formula  space group  method  real part of the dielectric function at 633 nm  imaginary part of the dielectric function at 633 nm
NiRh2Te4  Fd-3m, no. 227  r²SCAN  1.9  22
Ca2CuAu3Ga4  P-4m2  r²SCAN  -12  20
La6GeSe5  C2/m, no. 12  r2SCAN+rVV10  2.6  5.5
LaAg2Al4Si  P4/nmm  r²SCAN  3.6  21
HfZr2AuN  P4/mmm  r²SCAN  9.0  22
SrRhSi3  I4mm, no. 107  r²SCAN  -10  12
La2AuGaAl6  P4mm, no. 99  r²SCAN  -4.2  28
TiMoC2  R-3m, no. 166  r²SCAN  1.0  14